Formula & Symmetry & Case & Theory & Result \\
\hline
orthorhombic dimolybdenum carbide(110) slab & - & 3.7 Å thick & hybrid DFT (HSE06) & electronic density of states near the Fermi level (within about 0.2 eV) 0.560 states/eV per atom \\
MgZr2Ir3 & P4/mmm & Ru_Ir defect (next to 6 Ir, 4 Mg and 4 Zr), 1 out of 12 & DFT (r2SCAN) & electronic density of states near the Fermi level (within about 0.4 eV) 0.450 states/eV per atom \\